Simulation summary

Cs4Cd6S9 (space group P1), neutral missing cadmium atom (v_Cd), cadmium-rich environment by DFT-r2SCAN => formation energy 2.22 eV
PdIn2 (space group Pm-3m), neutral Pd vacancy, Pd-rich by DFT-r2SCAN => formation energy 0.86 eV
bismuth tetratitanate (space group C2/c), neutral missing oxygen atom (v_O), oxygen-rich environment by DFT-r2SCAN => formation energy 3.76 eV
BaPdSe (space group P2_13), neutral missing selenium atom (v_Se), selenium-rich environment by DFT-r2SCAN => formation energy 2.85 eV
Mn2TiO6 (space group P4_2/mnm), neutral missing oxygen atom (v_O), oxygen-rich environment by r2SCAN+U => formation energy 2.20 eV
K5Li3BaMgNi2As4S4 (space group P-1), neutral missing sulfur atom (v_S), sulfur-rich environment by DFT-r2SCAN => formation energy 4.57 eV
CdAl2GeAs4 (space group I-4), neutral missing cadmium atom (v_Cd), cadmium-rich environment by r2SCAN+rVV10 => formation energy 2.53 eV
aluminium orthoborate (space group C2/c), neutral missing aluminum atom (v_Al), aluminum-rich environment by DFT-r2SCAN => formation energy 11.40 eV
BiSc6Se4 (space group Cmcm), neutral missing selenium atom (v_Se), selenium-rich environment by DFT-r2SCAN => formation energy 4.05 eV
ScTi2VO6 (space group R3), neutral missing oxygen atom (Va_O), oxygen-rich environment by DFT-r2SCAN => formation energy 6.33 eV
Li2TiN2 (space group P4_2/nmc), neutral missing nitrogen atom (v_N), nitrogen-rich environment by DFT-r2SCAN => formation energy 4.08 eV
La4Pt6O19 (space group P-3m1), neutral missing oxygen atom (v_O), oxygen-rich environment by DFT-r2SCAN => formation energy 1.81 eV